DFT results

HSE06 predicts that wurtzite ZnS with Ca on 16.7% of the cation sites (stress-free, one quasi-random Zn40Ca8S48 cell, single domain) (remark: not checked against measurements) has a C$_{11}$ of 98 GPa, a C$_{12}$ of 53 GPa, a C$_{13}$ of 46 GPa, a C$_{33}$ of 92 GPa and a C$_{44}$ of 22 GPa.